Computed values

| Crystal | Symmetry | System | Method | Surface energy γ [J m-2] |
|---|---|---|---|---|
| monoclinic Mo2SiO8 | P2/c | (10-2) facet | r2SCAN | 0.30 |